{"compound": "C8H9NO3", "space_group": "P2_1, no. 4", "method": "r2SCAN+rVV10", "first-neighbor distance r(H–O) [Å]": 0.97, "first-neighbor distance r(C–H) [Å]": 1.09, "first-neighbor distance r(C–N) [Å]": 1.16, "smallest carbon–carbon separation d_min [Å]": 1.35}
{"compound": "RbV(SO4)2", "space_group": "P-3, no. 147", "method": "r2SCAN+U", "first-neighbor distance r(S–O) [Å]": 1.45, "first-neighbor distance r(V–O) [Å]": 2.01, "first-neighbor distance r(Rb–O) [Å]": 2.99}
{"compound": "AcSF", "space_group": "P4/nmm", "method": "r2SCAN", "first-neighbor distance r(Ac–F) [Å]": 2.67, "first-neighbor distance r(Ac–S) [Å]": 3.03}
{"compound": "BiIrBr6", "space_group": "C2, no. 5", "method": "r2SCAN+rVV10", "first-neighbor distance r(Ir–Br) [Å]": 2.50, "first-neighbor distance r(Bi–Br) [Å]": 2.85}
{"compound": "YScHf2As4", "space_group": "P2/m, no. 10", "method": "r2SCAN", "first-neighbor distance r(Hf–As) [Å]": 2.70, "first-neighbor distance r(Sc–As) [Å]": 2.77, "first-neighbor distance r(Y–As) [Å]": 2.82}
{"compound": "CoZr3S6", "space_group": "R-3, no. 148", "method": "r2SCAN", "first-neighbor distance r(Co–S) [Å]": 2.47, "first-neighbor distance r(Zr–S) [Å]": 2.57}
{"compound": "BaMo2F8", "space_group": "Immm, no. 71", "method": "r2SCAN+U", "first-neighbor distance r(Mo–F) [Å]": 2.02, "first-neighbor distance r(Ba–F) [Å]": 2.82}
{"compound": "KLiI2", "space_group": "Cmcm, no. 63", "method": "r2SCAN+rVV10", "first-neighbor distance r(Li–I) [Å]": 2.73, "first-neighbor distance r(K–I) [Å]": 3.50}
{"compound": "Au2Al2Sn", "space_group": "P63/mmc", "method": "r2SCAN", "first-neighbor distance r(Au–Al) [Å]": 2.54, "first-neighbor distance r(Au–Sn) [Å]": 2.87}
{"compound": "Pu2Si2O7", "space_group": "C2/m, no. 12", "method": "r2SCAN+U", "first-neighbor distance r(Si–O) [Å]": 1.63, "first-neighbor distance r(Pu–O) [Å]": 2.36}
{"compound": "CeTh2PuS4", "space_group": "P2/m", "method": "r2SCAN", "first-neighbor distance r(Pu–S) [Å]": 2.83, "first-neighbor distance r(Ce–S) [Å]": 2.86, "first-neighbor distance r(Th–S) [Å]": 2.86}
{"compound": "Ta4CuGe", "space_group": "P4/mcc, no. 124", "method": "r2SCAN", "smallest copper–copper separation d_min [Å]": 2.53, "smallest germanium–germanium separation d_min [Å]": 2.53, "first-neighbor distance r(Ta–Cu) [Å]": 2.62}
{"compound": "Li3AgHg", "space_group": "C2/c, no. 15", "method": "r2SCAN", "first-neighbor distance r(Li–Hg) [Å]": 2.77, "first-neighbor distance r(Li–Ag) [Å]": 2.78}
{"compound": "NaPb2MnF11", "space_group": "C2/m, no. 12", "method": "r2SCAN+U", "first-neighbor distance r(Pb–F) [Å]": 2.02, "first-neighbor distance r(Mn–F) [Å]": 2.07, "first-neighbor distance r(Na–F) [Å]": 2.20}
{"compound": "K4SeS", "space_group": "R-3m", "method": "r2SCAN+rVV10", "first-neighbor distance r(K–S) [Å]": 3.18, "first-neighbor distance r(K–Se) [Å]": 3.27}
{"compound": "Mo2MnB2", "space_group": "Immm, no. 71", "method": "r2SCAN", "smallest boron–boron separation d_min [Å]": 1.81, "first-neighbor distance r(Mn–B) [Å]": 2.15, "first-neighbor distance r(Mo–B) [Å]": 2.32}
{"compound": "Li3Ca2TaSe6", "space_group": "C2/m, no. 12", "method": "r2SCAN", "first-neighbor distance r(Ta–Se) [Å]": 2.60, "first-neighbor distance r(Li–Se) [Å]": 2.63, "first-neighbor distance r(Ca–Se) [Å]": 2.89}
{"compound": "C4H12Cl2CoN20", "space_group": "P4nc, no. 104", "method": "r2SCAN+rVV10", "first-neighbor distance r(N–H) [Å]": 1.01, "smallest nitrogen–nitrogen separation d_min [Å]": 1.28, "first-neighbor distance r(C–N) [Å]": 1.33, "first-neighbor distance r(Co–N) [Å]": 1.93, "first-neighbor distance r(H–Cl) [Å]": 2.16, "first-neighbor distance r(Co–Cl) [Å]": 2.53}
{"compound": "C2H8FN4O4P", "space_group": "Cc, no. 9", "method": "r2SCAN+rVV10", "first-neighbor distance r(H–N) [Å]": 1.01, "first-neighbor distance r(H–O) [Å]": 1.02, "first-neighbor distance r(C–O) [Å]": 1.24, "first-neighbor distance r(C–N) [Å]": 1.32, "first-neighbor distance r(P–O) [Å]": 1.49, "first-neighbor distance r(P–F) [Å]": 1.58}
{"compound": "Ca2YMgTe4", "space_group": "P2/m", "method": "r2SCAN+rVV10", "first-neighbor distance r(Mg–Te) [Å]": 3.00, "first-neighbor distance r(Y–Te) [Å]": 3.08, "first-neighbor distance r(Ca–Te) [Å]": 3.11}
{"compound": "MnCoNi4", "space_group": "Pmmm, no. 47", "method": "r2SCAN", "smallest nickel–nickel separation d_min [Å]": 2.45, "first-neighbor distance r(Co–Ni) [Å]": 2.46, "first-neighbor distance r(Mn–Ni) [Å]": 2.52}
{"compound": "ThRu2SiC", "space_group": "Cmcm, no. 63", "method": "r2SCAN", "first-neighbor distance r(Ru–C) [Å]": 1.88, "first-neighbor distance r(Ru–Si) [Å]": 2.51, "first-neighbor distance r(Th–C) [Å]": 2.74}
{"compound": "LaAuInGa2", "space_group": "Imm2, no. 44", "method": "r2SCAN", "first-neighbor distance r(Au–Ga) [Å]": 2.49, "first-neighbor distance r(Au–In) [Å]": 2.70, "first-neighbor distance r(La–Ga) [Å]": 3.30}
{"compound": "Co2PtSn4", "space_group": "R-3m, no. 166", "method": "r2SCAN", "first-neighbor distance r(Co–Sn) [Å]": 2.57, "first-neighbor distance r(Co–Pt) [Å]": 2.66}